First-principles data

## bare rutile GeO2(110), etch step *Ge + *OH + HBr(g) → *Ge-Br + H2O(g) (HBr turning OH into H2O; once the site has reacted with 1 HBr), 1.07 nm² cell
r2SCAN+rVV10 results
remark: sensitive to the slab's thickness
highest occupied level of the slab (after the step, with any gaseous product gone, relative to vacuum): -8.03 eV
lowest unoccupied level of the slab (after the step, with any gaseous product gone, relative to vacuum): -6.29 eV
change in the cell's outward dipole (after the step, with any gaseous product gone, from the surface before the step): -0.27 e Å

## low-cristobalite SiO2(101) carrying 4.9 single (Q³) SiOH groups per 100 Å², reaction O-Ta(NMe2)4* + NH2 → O-Ta(NMe2)3(NMeCH2)* + NH3 (hydrogen abstraction by a radical; following O-H* + Ta(NMe2)5 → O-Ta(NMe2)4* + HNMe2; the grafted Ta is bonded to one O of the surface), in-plane supercell area of 1.63 nm²
r2SCAN+rVV10 results
highest occupied level of the slab (before the step, relative to vacuum): -5.06 eV
lowest unoccupied level of the slab (before the step, relative to vacuum): -1.26 eV
change in the cell's outward dipole (at the transition state, from the surface before the step): -0.15 e Å

## AlN(10-10), with one NH2 on each top Al and one H on each top N, reaction N-H* + AlH3(NEtMe2) → N-AlH2(NEtMe2)* + H2 (first ligand exchange), 0.93 nm² cell
r2SCAN+rVV10 results
highest occupied level of the slab (after the step, with any gaseous product gone, relative to vacuum): -4.52 eV
lowest unoccupied level of the slab (after the step, with any gaseous product gone, relative to vacuum): -0.78 eV
change in the cell's outward dipole (after the step, with any gaseous product gone, from the surface before the step): 0.36 e Å

## H-terminated Si(001)-(2×1) under −3.0% biaxial strain, neutral Al atom on Si's site, in-plane supercell area of 2.22 nm²
r2SCAN+rVV10 results
remark: its k-points omit Γ, so the gap may be too wide
highest occupied level of the slab (with Al in the top atomic layer, without that site's H, relative to vacuum): -4.80 eV
lowest unoccupied level of the slab (with Al in the top atomic layer, without that site's H, relative to vacuum): -3.69 eV

## hydroxylated α-phase Al2O3(0001) at 15.3 bridging OH per nm², reaction O-H* + O-Al(NMe2)2* → (O)2Al(NMe2)* + HNMe2 (later ligand exchange; following O-H* + Al(NMe2)3 → O-Al(NMe2)2* + HNMe2; the grafted Al is bonded to one O and one OH of the surface), in-plane supercell area of 1.37 nm²
r2SCAN+rVV10 results
highest occupied level of the slab (before the step, relative to vacuum): -4.50 eV
lowest unoccupied level of the slab (before the step, relative to vacuum): -0.79 eV
change in the cell's outward dipole (at the transition state, from the surface before the step): 0.26 e Å

## H-covered Si(001)-2×1, neutral In atom on Si's site, 2.36 nm² cell
r2SCAN+rVV10 results
remark: its k-points omit Γ, so the gap may be too wide
highest occupied level of the slab (with In in the top atomic layer, relative to vacuum): -5.13 eV
lowest unoccupied level of the slab (with In in the top atomic layer, relative to vacuum): -4.92 eV
highest occupied level of the slab (with In in the second atomic layer, relative to vacuum): -5.10 eV
lowest unoccupied level of the slab (with In in the second atomic layer, relative to vacuum): -4.89 eV

## Si0.5Ge0.5(100)-(2×1), with one Cl on each dimer atom, etch step (*Ge)GeCl3 + Cl2(g) → *GeCl + GeCl4(g) (Cl2 breaking the last Ge-Ge back bond; once the site has reacted with 2 Cl2), at the Ge that starts bonded to Cl at 2.17, Cl at 2.17, Cl at 2.19 and Ge at 2.57 Å, whose 2.57 Å bond breaks, 1.22 nm² cell
r2SCAN+rVV10 results
remark: includes the strain of a crowded layer; its k-points omit Γ, so the gap may be too wide; one random arrangement of the alloy
highest occupied level of the slab (before the step, relative to vacuum): -6.57 eV
lowest unoccupied level of the slab (before the step, relative to vacuum): -5.01 eV

## a-Si3N4 with 4.3 NH2/nm² and 4.3 NH/nm², etch step (*N)SiF3 + HF(g) + H2O(g) → *NH + H2O(g) + SiF4(g) (HF breaking the last Si-N back bond, with H2O as the proton's relay; once the site has reacted with 2 HF), four-coordinate Si site, Si-F = 1.57/1.58/1.59 Å and Si-N = 1.68 Å in the initial state, 1.68 Å bond dissociates, 1.16 nm² periodic cell
r2SCAN+rVV10 results
remark: one patch of a glass that a learned potential made; one site of one small amorphous model; the reference surface relaxed to a lower form; the surface is metastable, as it has a lower form
highest occupied level of the slab (before the step, relative to vacuum): -5.09 eV
lowest unoccupied level of the slab (before the step, relative to vacuum): -0.94 eV

## amorphous Si2N2O terminated with 1.7 NH2, 3.4 OH and 3.4 NH groups per nm², etch step (*NH)(*O)SiF2 + HF(g) + HF(g) → (*NH)SiF3 + *OH + HF(g) (HF breaking the Si-O back bond, with a second HF as the proton's relay; once the site has reacted with 1 HF), at the Si initially bonded to F at 1.58 and 1.60 Å, O at 1.62 Å and N at 1.68 Å, breaking its 1.62 Å bond, 1.18 nm² cell
r2SCAN+rVV10 results
remark: its edge-sharing tetrahedra may be unusually reactive; one patch of a glass that a learned potential made; one site of one small amorphous model; the surface is metastable, as it has a lower form
highest occupied level of the slab (after the step, with any gaseous product gone, relative to vacuum): -6.22 eV
lowest unoccupied level of the slab (after the step, with any gaseous product gone, relative to vacuum): -1.75 eV
change in the cell's outward dipole (after the step, with any gaseous product gone, from the surface before the step): -0.46 e Å

## H-covered 4H-SiC(0001) with one adatom bound to each topmost Si, etch step (*C)Si(OH)3 + H2O(g) → *CH + Si(OH)4(g) (H2O breaking the last Si-C back bond; once the site has reacted with 2 H2O), simulation cell of 0.98 nm²
r2SCAN+rVV10 results
remark: may include the relief of strain in an etched pit; on the hexagonally stacked one of this polytype's two terraces
highest occupied level of the slab (after the step, with any gaseous product gone, relative to vacuum): -6.03 eV
lowest unoccupied level of the slab (after the step, with any gaseous product gone, relative to vacuum): -3.24 eV
change in the cell's outward dipole (after the step, with any gaseous product gone, from the surface before the step): -0.20 e Å

## bare MgO(100), etch step CF4(g) → CF3 (on 1 Mg and 1 O) + F (on 1 Mg), with the surface's Mg-O parted (CF4 breaking its C-F bond), 1.41 nm² cell
r2SCAN+rVV10 results
highest occupied level of the slab (before the step, relative to vacuum): -5.46 eV
lowest unoccupied level of the slab (before the step, relative to vacuum): -1.39 eV
change in the cell's outward dipole (at the transition state, from the surface before the step): -0.39 e Å

## hydroxylated monoclinic HfO2(-111), with 2.3 terminal OH and 2.3 bridging OH per nm², reaction O-H* + O-InMe2* → (O)2InMe* + CH4 (later ligand exchange; following O-H* + InMe3 → O-InMe2* + CH4; the grafted In is bonded to one O and one OH of the surface), 1.31 nm² cell
r2SCAN+rVV10 results
highest occupied level of the slab (before the step, relative to vacuum): -6.46 eV
lowest unoccupied level of the slab (before the step, relative to vacuum): -1.91 eV
change in the cell's outward dipole (at the transition state, from the surface before the step): 0.11 e Å

## otherwise hydrogen-covered, 2×1-reconstructed (001) surface of silicon, reaction SnH3* + H* → SnH2* + H2(g) (elimination from an adsorbed fragment; the group's H leaves with the other site's H) at the two atoms of one dimer (Si-SnH3 and Si-H), in-plane supercell area of 2.36 nm²
r2SCAN+rVV10 results
remark: its k-points omit Γ, so the gap may be too wide; the path's product lies well above the lowest
highest occupied level of the slab (after the step, with any gaseous product gone, relative to vacuum): -5.14 eV
lowest unoccupied level of the slab (after the step, with any gaseous product gone, relative to vacuum): -3.91 eV

## clean AlN(11-20) slab, neutral Ca atom on Al's site, in-plane supercell area of 1.07 nm²
r2SCAN+rVV10 results
remark: includes a rearrangement of the surface; its k-points omit Γ, so the gap may be too wide
highest occupied level of the slab (with Ca in the third atomic layer, relative to vacuum): -5.80 eV
lowest unoccupied level of the slab (with Ca in the third atomic layer, relative to vacuum): -5.51 eV
highest occupied level of the slab (with Ca in the fourth atomic layer, relative to vacuum): -5.45 eV
lowest unoccupied level of the slab (with Ca in the fourth atomic layer, relative to vacuum): -5.14 eV

## Ge(100)-(2×1), with one H on each dimer atom, etch step (*Ge)2(*GeH)Ge• + FNO(g) → (*Ge)2(*GeH)GeF + NO(g) (the dangling bond taking F from FNO), 1.28 nm² cell
r2SCAN+rVV10 results
remark: its k-points omit Γ, so the gap may be too wide
highest occupied level of the slab (before the step, relative to vacuum): -4.94 eV
lowest unoccupied level of the slab (before the step, relative to vacuum): -4.20 eV
highest occupied level of the slab (after the step, with any gaseous product gone, relative to vacuum): -5.22 eV
lowest unoccupied level of the slab (after the step, with any gaseous product gone, relative to vacuum): -3.83 eV

## wurtzite-structure ZnO(10-10) fluorinated with 11.9 F/nm², etch step HF(g) → F (on 3 Zn) + H (on 1 O), with the surface's O-Zn parted (HF splitting its H-F bond, starting over Zn and O), simulation cell of 1.34 nm²
r2SCAN+rVV10 results
remark: the surface is metastable, as it has a lower form
highest occupied level of the slab (before the step, relative to vacuum): -7.96 eV
lowest unoccupied level of the slab (before the step, relative to vacuum): -6.21 eV
change in the cell's outward dipole (with the products adsorbed, from the surface before the step): 0.31 e Å

## bare rutile SnO2(110), etch step NF3(g) → 2 F (each on 1 Sn) + NF (on 1 O) (NF3 breaking its N-F bond), 1.29 nm² cell
r2SCAN+rVV10 results
remark: sensitive to the slab's thickness
highest occupied level of the slab (before the step, relative to vacuum): -7.83 eV
lowest unoccupied level of the slab (before the step, relative to vacuum): -6.43 eV
change in the cell's outward dipole (at the transition state, from the surface before the step): 0.37 e Å

## hydrogen-covered (11-20) surface of 4H-SiC, neutral Ga atom on Si's site, in-plane supercell area of 1.07 nm²
r2SCAN+rVV10 results
remark: its k-points omit Γ, so the gap may be too wide
highest occupied level of the slab (with Ga in the third atomic layer, relative to vacuum): -5.46 eV
lowest unoccupied level of the slab (with Ga in the third atomic layer, relative to vacuum): -5.31 eV
highest occupied level of the slab (with Ga in the fourth atomic layer, relative to vacuum): -5.38 eV
lowest unoccupied level of the slab (with Ga in the fourth atomic layer, relative to vacuum): -5.24 eV

## (2×1)-reconstructed diamond(100), dimer atoms each terminated by one F, etch step (*C)2(*CF)CF + HF(g) → (*C)(*CF)CF2 + *CH (HF breaking the C-C back bond), simulation cell of 1.01 nm²
r2SCAN+rVV10 results
remark: its k-points omit Γ, so the gap may be too wide
highest occupied level of the slab (before the step, relative to vacuum): -8.62 eV
lowest unoccupied level of the slab (before the step, relative to vacuum): -4.48 eV

## unpassivated β-Ga2O3 (010) surface, etch step PF3(g) → F (on 2 Ga) + PF2 (on 1 Ga and 1 O), with the surface's Ga-O parted (PF3 breaking its P-F bond), simulation cell of 1.37 nm²
r2SCAN+rVV10 results
remark: the surface is metastable, as it has a lower form
highest occupied level of the slab (before the step, relative to vacuum): -6.44 eV
lowest unoccupied level of the slab (before the step, relative to vacuum): -4.57 eV
change in the cell's outward dipole (with the products adsorbed, from the surface before the step): 0.06 e Å